We ran DFT (PBEsol) on Hf2Zr2CN3 (Pmm2) and found that its calculated VBM–CBM gap is 0.00 eV.

When the strontium cadmium oxide SrCd2O3 (Immm) is calculated with HSE06 hybrid DFT, the calculated VBM–CBM gap is 1.31 eV.

We ran r2SCAN meta-GGA on PtSiS (Pca2_1) and found that its calculated VBM–CBM gap is 1.45 eV.

When AsSCl (P6_3mc) is calculated with r²SCAN+D3(BJ), the calculated VBM–CBM gap is 1.62 eV.

When Ni2Cu3Al3 intermetallic (P-62m) is calculated with HSE06 hybrid DFT, the calculated VBM–CBM gap is 0.00 eV.

When CsAlSe3 (Cc) (-0.8% biaxial strain in the (001) plane) is calculated with B3LYP, the calculated VBM–CBM gap is 3.10 eV.

We ran TASK on NbTi3Sb2P2 (P3m1) (-1.5% strain applied along the [0001] axis) and found that its calculated VBM–CBM gap is 0.00 eV.

We ran DFT-LDA on KPtO6I (P312) (-0.75% biaxial strain in the (11-20) plane) and found that its calculated VBM–CBM gap is 1.15 eV.

We ran WC on the yttrium tin sulfide Y2SnS (R-3m) and found that its calculated VBM–CBM gap is 0.00 eV.

When BeZn4SSe4 (R3m) is calculated with HSE06 hybrid DFT, the calculated VBM–CBM gap is 2.73 eV.

We ran mBEEF on RbScGeBr6 (P312) and found that its calculated VBM–CBM gap is 3.08 eV.

We ran PBEsol+D3 on Cs4Na2Li2TeSe3 (Fmm2) and found that its calculated VBM–CBM gap is 2.09 eV.

When Ca3SbBr2Cl (P4/mmm) is calculated with GW (G0W0 from HSE06), the calculated VBM–CBM gap is 3.71 eV.

We ran HSE06 hybrid DFT on low-pressure magnesium boronitride (at a pressure of 8 GPa) and found that its calculated VBM–CBM gap is 2.69 eV.

When the sodium aluminum selenide NaAlSe2 (R-3m) is calculated with DFT (PBEsol), the calculated VBM–CBM gap is 1.56 eV.

When Sr2TeI2 (P-3m1) (+1% (0001) biaxial strain) is calculated with r²SCAN+D3(BJ), the calculated VBM–CBM gap is 3.17 eV.